Calculated properties

Q: What does r2SCAN+D3(BJ)-ATM give for hexagonal La2O3 (space group P-3m1) (-2% uniaxial strain along [1-100]) (remark: doubtful)?
A: The electron effective mass m* is 1.51 m0.